We ran DFT (PBEsol) on Ga-Gd co-doped wurtzite AlN with 4.17% Ga and 4.17% Gd on the cation sites (stress-free, one quasi-random Al44Ga2Gd2N48 cell, uniform polarization reversal through the layered hexagonal structure) and found that its spontaneous polarisation along c, taken as half the switched charge is 130.5 μC cm⁻². When Ga-doped wurtzite Zn$_{0.67}$Mg$_{0.33}$O with Ga on 4.17% of cation sites and charge-compensating vacancies on 2.08% of cation sites (stress-free, one quasi-random Zn29Mg16Ga2O48 cell, uniform polarization reversal through the layered hexagonal structure) is calculated with r2SCAN meta-GGA, the spontaneous polarisation along c, taken as half the switched charge is 81.2 μC cm⁻².